r2SCAN ΔSCF on r2SCAN+rVV10 geometries gives a surface Rh atom (bonded to 9 Rh, and to I of the adsorbate; 0.1 Å above the adsorbate-free surface's top heavy atom; one of 7 alike) beside intact adsorbed TiI4 on bare Rh(111) surface (coverage = 1.01/nm2) (remark: its lab check passed, but had no case like this; partly dissociated, with a bond stretched by over 18%; at best metastable, as a reacted form is lower) a core-level Rh 3d5/2 binding energy (from the Fermi level, calibrated to one measured line) of 306.85 eV, a core-level Rh 3d5/2 binding-energy shift (relative to the substrate's own line) of -0.37 eV, an initial-state part of the Rh 3d5/2 shift (relative to the substrate's own line) of -0.45 eV and a final-state (screening) part of the Rh 3d5/2 shift (relative to the substrate's own line) of 0.08 eV.